Computed values

Calculations on the recoil ejection of H2O from the surface of α-cristobalite SiO2(101) with 4.9 single silanols per nm², then modified (added HF: 1.2 per nm²) (kick along the outward normal to the group H2O as a whole, which has no covalent bonds to the surface and whose H lies 0.12 Å below the highest atom, 1.63 nm² cell at 0 K) with r2SCAN molecular dynamics (remark: not checked against measurements; may be off, as the trajectory didn't conserve energy well; the threshold for a recoil of one of its atoms alone could be quite different) yield a threshold recoil energy of 0.830 eV and a ratio of the threshold recoil energy to the frozen-atom removal energy of 0.96.
With r2SCAN, we obtain for Mg on Hf's site next to S on O's site in monoclinic HfO2 (P21/c) (charge 0, on the O site with 3 Hf at 2.04 to 2.14 Å, atom: S with 1 O at 1.70 Å, 3 Hf at 2.50 to 2.65 Å and 1 Mg at 2.66 Å, part of the defect) a Bader charge of S (ground state) of -0.13 e.